With PBEsol, we obtain for a (010) surface slab of TiTaO₄ (film thickness ~11 Å, plane indexed on the ordered lattice, S replacing the outermost O atoms) a density of electronic states g(E) within roughly 0.2 eV on either side of the Fermi level of 0.414 states/eV per atom, a spin polarization P close to the Fermi level of 84.94 % and a largest single-site spin moment (m_max) of 0.593 μB.
With r²SCAN, we obtain for vanadium at the Mo position (site 2 of 3) in Ti₂Mo₅ [No. 166] (substituted fraction x = 1/20) a density of electronic states g(E) within roughly 0.4 eV on either side of the Fermi level of 0.823 states/eV per atom.
Calculations on neutral Hᵢ in VNbCSn [No. 164] (vs. pure elements, 32 atoms/cell) with PBEsol yield an energy of formation of 0.59 eV.
Calculations on LaIrZn₁₁ [No. 2] with PBEsol yield a density of electronic states g(E) within roughly 0.4 eV on either side of the Fermi level of 0.352 states/eV per atom.
Calculations on a CrPdAs(101̄0) slab [No. 189] (11.2 Å thick film) with PBEsol+DMFT yield a long-time d-shell moment in the paramagnet (maximum over sites) of 4.290 μB and a maximum instantaneous local moment of a d shell of 4.385 μB.
With PBEsol, we obtain for Na₂Li₂SnO₄ [No. 2] (remark: doubtful: it relaxed to a cell whose proportions differ from the given one's by over 8%) an absorption edge at α = 10 μm⁻¹ of 3.790 eV, a reflectivity at 589 nm of 10.37 %, a refractive index at a wavelength of 589 nm of 1.950, a 589 nm extinction coefficient of 0.002, a refractive index at a wavelength of 193 nm of 1.946 and a 193 nm extinction coefficient of 0.603.
Calculations on TaW₆Mo [No. 123] with r2SCAN+SOC yield a density of electronic states g(E) within roughly 0.4 eV on either side of the Fermi level of 0.366 states/eV per atom.
Calculations on I substituting for Te (site 3 of 4) in TiMo3Te8 [Pmm2] (1 in 16) with HSE12 yield a density of electronic states g(E) within roughly 0.4 eV on either side of the Fermi level of 0.149 states/eV per atom.
Calculations on a neutral Sr vacancy in Sr4RuFe3O12 [P4/mmm] (40-atom cell) with PBEsol (remark: doubtful) yield a density of electronic states g(E) within roughly 0.4 eV on either side of the Fermi level of 0.325 states/eV per atom, a spin polarization P close to the Fermi level of 9.93 %, a total spin moment ms of the cell of 17.73 μB and a largest single-site spin moment (m_max) of 3.006 μB.
Calculations on a EuPdP(112̄0) slab [No. 194] (8.2 Å thick film) with r²SCAN yield an E_surf of 1.29 J/m2.
Calculations on Nb₃AgHg [No. 42] with r²SCAN yield an isotropic aggregate VS of 2.243 km s⁻¹ and a Debye temperature from elastic constants of 284.2 K.
Calculations on neutral V(Ge) (site 4 of 4) in Ge₄Si [No. 12] (cell size N_atoms = 30) with PBEsol yield a computed HOMO-LUMO gap of 0.000 eV.
With PBEsol, we obtain for Sr₃PdP₄ [No. 71] a mean atomic volume of 23.7 Å³ per atom.
Calculations on a Co₂Pt(100) slab [No. 12] (7.7 Å thick film) with HSE06 (remark: doubtful: it includes the strain energy of another functional's geometry) yield an E_surf of 1.75 J/m2.
With DD-RSH-CAM, we obtain for Ge(P) in Mg₂Si₂PAs₃ [No. 5] (substituted fraction x = 1/4) (remark: doubtful) a computed largest eigenvalue gap in the neighborhood of the Fermi level of 0.920 eV.
Calculations on a GaAl₃P₂As₂(112̄0) slab [No. 156] (5.9 Å thick film) with LDA yield an E_vac − E_CBM of 4.61 eV.
With vdW-DF-cx, we obtain for Nb₂O₅ [No. 12] (remark: doubtful: it relaxed to a cell whose proportions differ from the given one's by over 8%) an incompressibility of 64 GPa.
Calculations on a neutral O interstitial in Ni5Ga6 [C2/m] (33-atom cell) with HSE12 yield a density of electronic states g(E) within roughly 0.4 eV on either side of the Fermi level of 0.255 states/eV per atom.
With PBEsol, we obtain for Sc₄Te₄Se [No. 12] (remark: without LO-TO splitting) a maximum zone-center phonon frequency (no LO-TO splitting) of 241 1/cm.
Calculations on an IrCo₅Ni(100) slab [No. 107] (6.3 Å thick film) with BLYP yield a density of electronic states g(E) within roughly 0.2 eV on either side of the Fermi level of 1.227 states/eV per atom, a spin polarization P close to the Fermi level of -51.13 % and a largest single-site spin moment (m_max) of 1.867 μB.
Calculations on the (0001) surface of Cr3C2 [R-3c] (6.8 Å film) with MACE-MPA-0 (machine-learned potential) yield an E_surf of 3.07 J/m2.
Calculations on Lu(Sc) (site 3 of 3) in Sc₅AsTe₅ [No. 12] (substituted fraction x = 1/20) with PBEsol yield a density of electronic states g(E) within roughly 0.4 eV on either side of the Fermi level of 0.369 states/eV per atom.
Calculations on Ni(Ru) (site 1 of 4) in Ta₃NbRu₄ [No. 123] (12.5% Ni substitution) with PBEsol yield a density of electronic states g(E) within roughly 0.4 eV on either side of the Fermi level of 0.878 states/eV per atom.
Calculations on a (010) surface slab of Sc₃Sb₂Te (~12 Å thick ({110} of the parent cubic lattice), outermost Sb replaced by Nb) with HSE03 yield a computed VBM–CBM gap of 0.00 eV.
Calculations on the (100) surface of BaInGa2Ge [C2] (4.8 Å film) with AM05 (remark: doubtful: it includes the strain energy of another functional's geometry) yield an E_surf of 0.58 J/m2.
Calculations on TaRuP [No. 62] with r2SCAN+SOC yield a density of electronic states g(E) within roughly 0.4 eV on either side of the Fermi level of 0.300 states/eV per atom.
With PBEsol, we obtain for Y₈GaP₃Se₄ [No. 166] a density of electronic states g(E) within roughly 0.4 eV on either side of the Fermi level of 0.307 states/eV per atom.
Calculations on a RbCa₂Cl₅(100) slab [No. 71] (8.4 Å thick film) with r²SCAN yield an E_vac − E_CBM of 1.68 eV.
With HSE06, we obtain for the (110) surface of Cs3IrH6 [Fm-3m] (6.3 Å film) a computed VBM–CBM gap of 2.41 eV.
Calculations on neutral V(Y) (site 2 of 3) in Y₅Rh₂Sn [No. 69] (cell size N_atoms = 32) with PBEsol yield a density of electronic states g(E) within roughly 0.4 eV on either side of the Fermi level of 0.901 states/eV per atom.
Calculations on an Ag₂In(100) slab [No. 62] (11.9 Å thick film) with HISS (remark: doubtful: it includes the strain energy of another functional's geometry) yield an E_surf of 0.85 J/m2.
With PBEsol, we obtain for MgCd₄ZnTe₆ [No. 156] an elastic stiffness coefficient c13 of 27.62 GPa, an elastic stiffness coefficient c33 of 73.25 GPa, an elastic stiffness coefficient c44 of 11.69 GPa and a Poisson's ratio (Hill) of 0.347.